Computed values

| crystal | symmetry | case | functional | remark | result | experiment |
|---|---|---|---|---|---|---|
| amorphous Al$_2$O$_3$ with 7.2×10¹⁴ OH/cm² | - | reaction O-[C4H11Si]* + MoCl5 → O-MoCl4* + [C4H11Si]Cl at a full inhibitor layer of butylsilane (bound by SiH3(nBu) + H* → SiC4H11* + H2; 2.7 per nm²), 1.11 nm² supercell | optB88-vdW//r²SCAN+rVV10 | not checked against measurements; one patch of a glass that a learned potential made; the slab has a lower form | reaction energy (from the separated reactants to the adsorbed products) -1.06 eV | - |
| ScHCl$_2$(ads) on Al$_3$Sc(111) with Al/Sc termination | - | - | rev-vdW-DF2 | this method missed its lab check | formation energy (against Sc(s), HCl(g) and H2(g)) -5.23 eV | - |
| Cu(111) with a top layer of composition Cu0.75Pd0.25 | - | - | r²SCAN+rVV10 | the added element's arrangement is assumed | d-band centre of top-layer Cu relative to the Fermi level -2.49 eV; d-band centre of top-layer Pd relative to the Fermi level -2.48 eV | - |
| amorphous HfO$_2$ with 6.7×10¹⁴ OH/cm² | - | reaction MoO2Cl2 → MoO2Cl* + Cl* at a full inhibitor layer of ethanol (bound by EtOH + OH* → C2H5O* + H2O; 5.9 per nm²), 1.19 nm² supercell | HSE06-D3(BJ)//r²SCAN+rVV10 | not checked against measurements; one patch of a glass that a learned potential made | transition-state energy (relative to the separated reactants) 0.32 eV; activation barrier (from the adsorbed state) 1.06 eV; shift of the transition-state energy by the inhibitor (inhibited less uninhibited surface, each at its best site) 2.16 eV; reaction energy (from the separated reactants to the adsorbed products) 0.26 eV | - |
| beta-gallium(III) oxide | - | potassium on the gallium site (K$_{\mathrm{Ga}}$), 4i lattice site bonded to 6 O, mean bond length 2.00 Å, best-case growth environment, elemental-referenced chemical potentials of -2.65 eV (K) and -3.57 eV (Ga) | r²SCAN with HSE06 band edges + a polaron self-interaction correction | a lower state may be missing; not converged with the cell's size; not checked against measurements | formation energy with Fermi level at valence band top (charge -1) 7.41 eV | - |
| rutile-phase TiO$_2$ containing 2 Sc in place of Ti and 1 vacant O site per 8 formula units | - | lowest-energy config. found, (101) film strained to match IrO$_2$, s.g. P1, ideal rutile axes, monodomain, 0 K, const. strain | PBEsol | the same calculation in r2SCAN+rVV10 missed its lab check; undoped rutile TiO2 comes out much too soft | permittivity between fields of ±1 MV/cm (normal to the film) 44.3; polarization induced by 1 MV/cm (normal to the film, in the stiffer sense) 3.77 μC/cm²; energy density stored at 1 MV/cm (normal to the film, in the stiffer sense) 1.86 J/cm³ | - |
| pristine Mo(110) | - | reaction BuCCH → C6H9* + H* (by C-H scission; BuCCH = 1-hexyne), 1.12 nm² supercell | optB88-vdW//r²SCAN+rVV10 | r2SCAN+rVV10 missed its lab check on barriers | activation barrier (from the adsorbed state) 1.12 eV; transition-state energy (relative to the separated reactants) -3.02 eV | - |
| HfO$_2$ in the monoclinic P21/c phase with cation-site fractions of 6.25% La and 6.25% Y and a compensating O-site vacancy fraction of 3.12% | - | 0 GPa, Hf$_{28}$La$_2$Y$_2$O$_{62}$ quasirandom supercell, single configuration | HSE06 on r²SCAN+rVV10 geometries | not checked against measurements | energy relative to the polar Pca21 phase -32.1 meV per formula unit | - |
| H diffusion into the Si-terminated (112) surface of tetragonal MoSi$_2$ | - | 1.2 H atoms/nm², from the lowest-energy site within 2.15 Å below the surface to the lowest-energy site at a depth of 2.15–4.3 Å | rev-vdW-DF2 | not checked against measurements | overall barrier (without zero-point energy) 0.30 eV; zero-point correction to the barrier -0.03 eV; rate prefactor (300 °C) 8.7e+12 s⁻¹ | - |
| Pca2_1 Hf$_{0.5}$Zr$_{0.5}$O$_2$ (111) slab in vacuum (3 cation layers) | - | both faces modified, each with 4 × (2 F replacing one O) per 45 Å² cell, Hf and Zr occupying alternate planes, polar along c | r²SCAN+rVV10 | not checked against measurements; includes the effect of the field from its faces' net charge; it may have no barrier to the lower form; only metastable | excess stress per face along the cell's 7.14 Å edge (positive if tensile) -2.27 N/m; excess stress per face perpendicular to the cell's 7.14 Å edge (positive if tensile) -1.30 N/m; magnitude of the shear excess stress per face along the cell's 7.14 Å edge 0.96 N/m | - |
| gas-phase dissociative ionization e⁻ + CH3C≡CH → CH2C≡CH + H⁺ + 2 e⁻ | - | parent molecule: propyne | r²SCAN-D4//ωB97X-D3(BJ) | - | thermochemical threshold energy at 0 K 17.15 eV | - |
| H/Si(100)-(2×1) (1 ML, one H per dimer atom) | - | O atom (in C2H4O2; bonded to H and C) of reacted acetic acid (inserted into a surface Si-Si bond), adsorbed at a surface density of 0.85 × 10¹⁴ per cm² | r²SCAN ΔSCF on r²SCAN+rVV10 geometries | other products may be lower | core-level O 1s binding energy (from the vacuum level of the adsorbate-free surface, calibrated to one measured line) 537.61 eV | - |
| an adatom of Se on free-standing monolayer GeSe (puckered) | - | - | rev-vdW-DF2 | - | most stable charge with Fermi level in mid gap 0.00 e | - |
| Si dangling bond (backed by three O) with added OH near the interface of SiO2 on Si(110) | - | at a depth of 4.3 Å in amorphous SiO$_2$ from interface 2 | HSE06 | one site in one model | net spin moment (charge state 0) 0.00 μB | - |
| wurtzite Al0.75Sc0.25N with Ga on 16.7% of the cation sites | - | (0001) film at -2% biaxial strain, one quasi-random Al28Sc12Ga8N48 cell, uniform polarization reversal through the layered hexagonal structure | PBEsol | - | spontaneous polarization (half the charge switched along c) 129.7 μC/cm² | - |
| Re on Ta's site in amorphous Ru50Ta50 | - | mean over sites | r²SCAN | not checked against measurements; a learned potential made the glass; only 2 sites gave a value; sites were chosen for an easy hop of the host's atom | barrier to hop into a neighbouring Ta vacancy 1.66 eV | - |
| a-InGaZnO (In:Ga:Zn = 2:1:1) | - | Zn atom (bonded to 4 O; 3.88 Å from the defect) at an O vacancy holding one H (charge -1; as H on metal; the missing O was bonded to 2 In and 1 Ga; nearest metals Ga at 1.5 Å, In at 1.7 Å, In at 2.3 Å, Ga at 3.8 Å and In at 3.9 Å) | HSE06 on r²SCAN geometries | such values missed their lab check; a learned potential made the glass; metals trap two of the electrons, and in HSE06 such forms are almost never as stable as charge +1 | quadrupole coupling C_Q of ⁶⁷Zn 15.4 MHz | - |
| substitutional Cl on Al sites at the Σ3 (112)[1$\bar{1}$0] STGB in CsCl-structured RuAl | - | solute concentration per unit boundary area: 1.15 nm⁻² | LAK + Landauer transport | the same calculation in r2SCAN missed its lab check on pure metals' clean boundaries; may not be converged | specific resistance added to the clean boundary's 0.123 fΩ m²; specific resistance 0.820 fΩ m²; mean electron reflection probability 52.8 %; Landauer conductance per area 0.6439 ×10¹⁵ S/m² | - |
| orthorhombic zirconium disilicide (0 1 1) surface | Cmcm, orthorhombic | outer planes as cut: Si2/Zr/Si/Si at depths of 0.0/0.5/0.7/1.1 Å, axes: 3.7 × 14.8 × 3.7 Å | r²SCAN+rVV10//rev-vdW-DF2 | not checked against measurements; the surface reconstructs far from this termination | work function 4.53 eV | ZrSi2 (Cmcm): work function = 4.1 eV |
| 4H-SiC(0001), otherwise H-terminated | - | reaction C2H2(g) → C2H2* (addition to dangling bonds; one C atom bonds to each site) at two neighbouring top atoms (bare Si and bare Si), 0.98 nm² surface cell | HSE06-D3(BJ)//r²SCAN+rVV10 | not checked against measurements; its electronic state is in doubt | reaction energy (from the separated reactants to the product) -4.68 eV | - |
| orthorhombic Y$_3$In$_5$ | Cmcm, orthorhombic | r2SCAN-relaxed structure, b < a < c | LAK | - | mean Fermi velocity 5.07 ×10⁵ m/s | - |
| β-Si3N4 | P63/m | interstitial Rh, in its lowest form at each charge | HSE06 | the supercell may bias an open shell's anisotropy; not checked against measurements | lowest principal value of the elastic dipole (positive if it expands the crystal) (charge +1, Fermi level at the valence band top) 4.4 eV; middle principal value of the elastic dipole (positive if it expands the crystal) (charge +1, Fermi level at the valence band top) 4.8 eV; highest principal value of the elastic dipole (positive if it expands the crystal) (charge +1, Fermi level at the valence band top) 4.8 eV | - |
| GaN in the flat-layer P6_3/mmc-type hexagonal structure (planarity imposed), 8.33% of cation sites occupied by Y | - | ε$_{xx}$ = ε$_{yy}$ = -1% referred to the wurtzite phase's (0001) plane, one SQS realization, Ga$_{44}$Y$_4$N$_{48}$ | PBEsol | not checked against measurements | energy relative to the wurtzite film 525.3 meV per formula unit | - |
| appearance of I⁺ from gaseous MgI(NH$_2$) under electron impact (co-products: Mg(NH$_2$) + 2 e⁻) | - | - | B2GP-PLYP-D3(BJ)//ωB97X-D3(BJ) | not checked against measurements | thermochemical threshold energy at 0 K 13.76 eV | - |